Calculations on a surface Mo atom (bonded to 10 Mo, and to Si of the adsorbate; 0.1 Å above the adsorbate-free surface's top heavy atom) beside reacted SiHCl3 (split into SiH (on Mo) and 3 × Cl (on Mo)) on clean Mo(110) (0.89 nm⁻² coverage) with r2SCAN+rVV10 (remark: other products may be lower) yield a shortest Mo–Mo bond length of 2.69 angstrom, a largest bond length d(Mo–Mo) of 3.21 angstrom and a surface–adsorbate Mo–Si bond length of 2.75 angstrom.